{"compound": "trigonal ordered Ga0.25Al0.75N", "space_group": "P3m1", "system": "uniaxially strained by +1.5% along [0001], zero transverse strain", "method": "HSE06+BSE", "BSE refractive index at 589 nm": 2.243}
{"compound": "orthorhombic Ga3AsSb2", "space_group": "Cmc2_1", "method": "r²SCAN", "lowest zone-center optical phonon frequency (negative if imaginary) [cm⁻¹]": 44.79, "direction-averaged lattice contribution to the thermal conductivity at 300 K [W m-1 K-1]": 18.58, "average lattice thermal conductivity of the isotopically pure crystal at 300 K [W m-1 K-1]": 18.90}
{"compound": "monoclinic Cs3LaSc2S6 (cesium lanthanum scandium sulfide)", "space_group": "Cm", "method": "HSE", "transverse sound velocity vt of the polycrystalline aggregate [km/s]": 2.419, "θD from elastic constants [K]": 263.6}
{"compound": "tetragonal Ag2BeSiO4", "space_group": "I-4", "method": "HSE", "remark": "doubtful: it includes the strain energy of another functional's geometry", "heat of formation [eV atom⁻¹]": -1.83}